gas-phase reaction SiF4(AsH3) → SiF4 + AsH3 / CCSD(T)//PBE0-D3(BJ) (remark: not checked against measurements; a ligand is only loosely held) / bond dissociation enthalpy at 298 K: 1.6 kJ/mol
the reaction Al(CH3)2BrCl* → Al(CH3)2Cl* + Br* on Al-terminated Al3Ta(110) / rev-vdW-DF2 (remark: this method missed its lab check) / activation energy (E_a) relative to the adsorbed reactant state: 0.56 eV
free-standing fluorite (Fm-3m) CeO2(110) slab with 8 cation layers, with 2 HF taken up on each face per 42 Å² cell / r²SCAN+rVV10 (remark: not checked against measurements; sensitive to the arrangement of H) / mean bond length of H2O with 1 nearest-neighbour cation at the face of lower vacuum energy: 2.53 Å / average partial charge (Bader) on H2O attached to 1 cation on the face where the vacuum level is lower: 0.03 e
the reaction tmeda* → CH3N(CH2)CH2CH2N(CH3)CH3* + H* on Al/Co-terminated CoAl(110), tmeda: tetramethylethylenediamine / r²SCAN+rVV10//rev-vdW-DF2 (remark: the same calculation in rev-vdW-DF2 missed its lab check; the slab's lower magnetic state isn't used) / activation energy (E_a) relative to the adsorbed reactant state: 0.55 eV / apparent activation energy relative to the gas-phase reactant: -0.85 eV
Si, substitutional Se next to an interstitial F atom, charge 0, C1 but nearly Cs symmetry, local vibrational mode: the only one, mainly a stretch of Si-F / DFT-r2SCAN / mode kinetic energy fraction on the defect F: 0.63 / mode KE fraction on one Si (1.62 Å from defect F): 0.37 / tilt of the defect F atom's oscillation direction away from ⟨111⟩: 9 deg
Ti adatom on suspended single-layer 1H-MoS2 with a single Re_Mo substitution / rev-vdW-DF2 on r²SCAN+rVV10 geometries (remark: the same calculation in r2SCAN+rVV10 missed its lab check) / transition-state energy for penetration relative to the free atom: -1.89 eV / relative energy of the pass-through transition state (zero: adatom on pristine sheet): 0.83 eV
hydroxylated monoclinic HfO2(-111), with 2.3 terminal OH and 2.3 bridging OH per nm², surface O atom (bonded to 2 Hf, and to Zr of the adsorbate; 0.6 Å below the adsorbate-free surface's top heavy atom) beside the adsorbed product of the step O-H* + ZrCl4 → O-ZrCl3* + HCl, coverage 0.76 per nm² / r²SCAN ΔSCF on r²SCAN+rVV10 geometries (remark: its lab check passed, but had no case like this; the product may have lower forms) / O 1s binding energy (referenced to the vacuum level of the adsorbate-free surface, calibrated to one measured line): 535.08 eV / ΔE_B(O 1s) relative to the substrate line: -0.12 eV / initial-state contribution to the O 1s core-level shift relative to the substrate peak: -0.08 eV / final-state contribution to the O 1s core-level shift relative to the substrate peak: -0.04 eV
a-Si3N4 surface at coverages of 4.3 nm⁻² for F and 4.3 nm⁻² for NH, full inhibitor layer of (dimethylamino)trimethylsilane (bound by SiMe3(NMe2) → SiC3H9* + C2H6N*, opening a bond of the surface), 1.16 nm² cell, 0.9 molecules per nm² / r²SCAN+rVV10 (remark: another form might fill its gaps; one patch of a glass that a learned potential made; the slab has a lower form; this layer may not form) / energy of the highest occupied electronic state of the slab with respect to the vacuum level: -5.54 eV / E_CBM − E_vac of the slab: -1.79 eV